{"compound": "zinc bichromate (ZnCr₂O₇)", "space_group": "P2₁", "method": "r²SCAN", "principal EFG component Vzz at the Zn site [×10²¹ V/m²]": -4.65, "asymmetry parameter of the electric field gradient at Zn": 0.32, "magnitude of e²qQ/h at the Zn site [MHz]": 13.7, "highest NQR transition frequency for Zn [MHz]": 4.03}
{"compound": "Fe₁₀Si₂Zr", "space_group": "Immm", "method": "r²SCAN", "saturation magnetisation μ_0M_s [T]": 1.69, "spin polarization at EF [%]": -19}
{"compound": "F₆GaInK₂", "space_group": "R3̄", "method": "r²SCAN", "energy above hull (E_hull) [meV atom⁻¹]": 66, "crystal binding energy relative to isolated atoms [eV atom⁻¹]": 3.99, "calculated density [g/cm³]": 3.71}
{"compound": "cuspidine-type Ga₂Gd₄O₉", "method": "r²SCAN", "energy above hull (E_hull) [meV atom⁻¹]": 27, "crystal binding energy relative to isolated atoms [eV atom⁻¹]": 6.35, "calculated density [g/cm³]": 6.98}
{"compound": "TaRu3", "space_group": "P63/mmc", "method": "r²SCAN", "K0 [GPa]": 296}
{"compound": "Ce₃O₇Pu", "space_group": "Cmcm", "method": "r2SCAN+U", "E_f [eV atom⁻¹]": -3.73}
{"compound": "CuIr₄La₂P₃", "space_group": "P4̄m2", "method": "r²SCAN", "Re(ε) at 633 nm": 8.6, "optical dielectric constant (imaginary part, 633 nm)": 21}
{"compound": "MnS2", "space_group": "R-3m", "method": "r2SCAN+rVV10 shifted to the HSE06 gap", "long-wavelength refractive index": 3.48, "ε∞": 12.1, "refractive index at 589 nm": 4.67, "zero-frequency electronic birefringence Δn(0)": 0.695, "birefringence Δn at 589 nm": 1.021, "lowest photon energy with direct absorption coefficient α_dir ≥ 1 μm⁻¹ [eV]": 1.66, "observed": "MnS2 (hauerite, Pa-3): refractive index = 2.69 (single crystal, at 671 nm, lithium light); MnS2 (hauerite, pyrite type, Pa-3): electronic permittivity = 6.139 (infrared spectrum)"}
{"compound": "YbNi2P2", "space_group": "I4/mmm", "method": "r²SCAN", "ħω_p [eV]": 4.31, "√⟨v_F²⟩ [×10⁵ m/s]": 4.28, "ρ0λ product [×10⁻¹⁶ Ω m²]": 11.6, "smallest principal plasma frequency [eV]": 3.96, "Drude plasma energy (maximum over directions) [eV]": 4.92, "ρλ along the most favorable axis [×10⁻¹⁶ Ω m²]": 9.08}
{"compound": "Ir₂NiZn", "space_group": "C2/m", "method": "HSE06", "theoretical band gap [eV]": 0.00}
{"compound": "BaGeInMg₂", "space_group": "I4mm", "method": "r²SCAN", "hyperbolic bandwidth [eV]": 0.40, "mean ε2 over 800–2500 nm (interband only, no Drude term)": 16}
{"compound": "Ge₂NiO₈Sr₃", "space_group": "P3̄m1", "method": "r2SCAN+U", "DOS effective mass md* of the conduction band [m₀]": 8.4, "Nc at room temperature [cm⁻³]": 6.1e+20, "energy of the next same-spin conduction band above the lowest conduction band [eV]": 0.11, "effective mass of holes [m₀]": 2.4, "m*_DOS,h [m₀]": 5.4, "effective valence band density of states (300 K) [cm⁻³]": 3.2e+20}